Fe5Ni (space group C2/m) | PET-OMat-S (machine-learned potential) (remark: without LO-TO splitting) | top optical phonon: 298 cm⁻¹
CrRh3Pb3Sn2 (space group Fmmm, #69) | GGA-PBE | volume: 21.1 Å³ per atom